Simulation summary

r²SCAN ΔSCF on HSE06 geometries predicts that an O atom (bonded to 1 Si at 1.60 Å and 1 Hf at 2.05 Å with an angle of 99°; 4.5 Å from the defect's centre; 0.9 Å into the amorphous SiO2 from the interface) at an O vacancy (charge -2; 0.4 Å into the orthorhombic Hf0.5Zr0.5O2 from the interface) in a stack of layer of (100)-oriented o-Hf0.5Zr0.5O2 with an amorphous SiO2 underlayer (remark: atoms' shifts narrowly missed their lab check; one small model of the interface; the alloy is an ordered stand-in) has a core-level O 1s binding-energy shift (relative to the same atom without the defect) of -0.57 eV.
DD-PBE0 on HSE06 geometries predicts that the Fe–Li complex (Fe_{Ga}–Li_{Ga}) in wurtzite GaN in P63mc (charge 0, spin 5/2, about C1 symmetry, nucleus: Li with 4 N at 1.93 to 2.30 Å, part of the defect, 3.17 Å from the atom with the most spin) (remark: the ground state is unsure; may be spin-contaminated) has an isotropic ⁷Li hyperfine coupling a of -0.65 MHz, an axial ⁷Li hyperfine coupling b (A∥ = a + 2b) of -0.69 MHz and a net spin on the atom (in its Voronoi cell) of 0.017 electrons.
harmonic transition-state theory on RPBE//rev-vdW-DF2 gives the surface step SiCl3N(C(CH3)(NCH3))(CH3)* → SiCl2N(C(CH3)(NCH3))(CH3)* + Cl* on the Sc/Si-terminated ScSi(010) surface (axes c < a < b) (remark: no saddle, as the path falls straight to the products; a reactant or product has no intact minimum) a log10 of the backward rate constant in s⁻¹ (300 °C, per site at unit coverages) of -7.7.
HSE06 hybrid DFT predicts that the Mg–H complex (Mg_{Si}–H_{i}) in 4H-SiC (quasi-cubic (k) Si site, total magnetic moment 2 μB for q = +1 and 1 μB for q = 0, metastable configuration for q = +1) (remark: such values missed their lab check) has a relaxation energy (charge +1, from the geometry of charge 0) of 0.27 eV, a Huang Rhys factor (charge +1, from the geometry of charge 0) of 5.0, an effective phonon energy (charge +1, along the +1/0 configuration coordinate) of 41 meV, a relaxation energy (charge 0, from the geometry of charge +1) of 0.30 eV, a Huang Rhys factor (charge 0, from the geometry of charge +1) of 5.2 and an effective phonon energy (charge 0, along the +1/0 configuration coordinate) of 48 meV.